Compound	Space group	System	Theory	Result	expt.
PtCu3	Pm-3m	-	PBEsol	G_VRH 62.14 GPa; Young's modulus (Voigt–Reuss–Hill average) 168.7 GPa; c11 243.7 GPa; c12 173.7 GPa; c44 91.20 GPa; Poisson's ratio (Voigt–Reuss–Hill average) 0.357	-
TiPtSn	F-43m	on the lattice of TiPtGe	HSE06	computed band-gap energy 1.72 eV	-
LaPb3	Pm-3m	-	LDA	mean density of states in a window of roughly ±0.4 eV centred on EF 0.608 states/eV per atom	-
AlB2N2P	P3m1	-	r²SCAN	enthalpy of formation -0.73 eV atom⁻¹	-
InBPSb	R3m	+1.5% biaxial strain in the (0001) plane	PBEsol	aggregate shear-wave velocity VS 2.922 km/s; θD from the mean sound velocity 344.0 K	-
SnSi7	P-43m	-	PBEsol	crystal density 3.031 g/cm³; ⟨dNN⟩ 2.395 Å; a 5.569 Å; average distance d_avg from Sn to the 4 nearest atoms 2.526 Å; average distance d_avg from Si to the 4 nearest atoms 2.397 Å	-
AlN	-	at 4 GPa	HSE06	computed direct band gap 5.739 eV	AlN (adamantine, P63mc) at ambient pressure: band gap 6.2 eV (300 K)
W	-	-2% biaxial strain in the (001) plane	GFN1-xTB (tight binding)	E(ε) − E(0) 18.39 meV/atom; mean in-plane stress σ∥ (positive = tensile) -8.673 GPa	-